Calculated properties

Crystal & Space group & Functional & Remark & Result \\
\hline
monolayer PbI2 on 1T-TaS2 & - & r2SCAN+rVV10 with HSE06 band edges & this method failed a lab check: a barrier's change between two contacts, against spectra & barrier height ΦBp 1.54 eV \\
NaCl (100) grown on Ba3P2O8 (0001) & - & r2SCAN+rVV10 with HSE06 band edges & - & VBO (NaCl relative to Ba3P2O8) -1.07 eV; CBO (NaCl relative to Ba3P2O8) -1.45 eV \\
BaMg2P2 (0001) covered by CaI2 (0001) & - & r2SCAN+rVV10 & - & work of separation per unit area 0.259 J/m2; shortest interfacial contact distance 3.21 Å; interface dipole potential -0.703 eV \\
IrSi (011) covered by BaMoO3 (100), fit 2 & - & r2SCAN+rVV10 & - & work of separation per unit area 2.32 J/m2; shortest interfacial contact distance 1.68 Å; ΔΦ (BaMoO3 relative to IrSi) -1.56 eV \\
HoRh (100)/AlSb (100) interface, fit 2 & - & r2SCAN+rVV10 with HSE06 band edges & this method failed a lab check: a barrier's change between two metals on one substrate; 4f levels left out & barrier height ΦBn 0.998 eV; barrier height ΦBp 0.557 eV \\
LuPO4 (100) grown on KHoS2 (0001) & - & r2SCAN+rVV10 with HSE06 band edges & 4f levels left out & VBO (LuPO4 relative to KHoS2) -6.12 eV; CBO (LuPO4 relative to KHoS2) -1.01 eV \\
InAs/Al0.625Ga0.375As0.125Sb0.875 on InP(001) & - & HSE06 with spin–orbit coupling & - & CBO (Al0.625Ga0.375As0.125Sb0.875 relative to InAs) 1.10 eV; VBO (InAs relative to Al0.625Ga0.375As0.125Sb0.875) -0.364 eV; theoretical Eg(InAs) 0.319 eV; theoretical Eg(Al0.625Ga0.375As0.125Sb0.875) 1.05 eV \\
Hf5ZnB8 & Pmmm, #47 & DFT-r2SCAN & - & calculated density 11.29 g cm⁻³; energy relative to competing phases 7 meV per atom; cohesion energy 6.86 eV atom⁻¹; D(EF) 0.10 per eV per atom \\
F-43m CdSe(110) on I-42d AgAlTe2(101), fit 2 & - & r2SCAN+rVV10 with HSE06 band edges & - & VBO (CdSe relative to AgAlTe2) -0.688 eV; CBO (CdSe relative to AgAlTe2) -1.26 eV \\
CeO2 (110) covered by AlP (110) & - & r2SCAN+rVV10 & - & work of separation per unit area 2.03 J/m2; shortest interfacial contact distance 1.79 Å; interface dipole potential 2.40 eV \\
CrB4 (101) covered by TiAl (110) & - & r2SCAN+rVV10 & - & work of separation per unit area 4.07 J/m2; shortest interfacial contact distance 2.25 Å; ΔΦ (TiAl relative to CrB4) -1.10 eV \\
Fm-3m Li2S(111) on Fd-3m Si(111) & - & r2SCAN+rVV10 with HSE06 band edges & - & VBO (Li2S relative to Si) -0.929 eV; CBO (Li2S relative to Si) 2.28 eV \\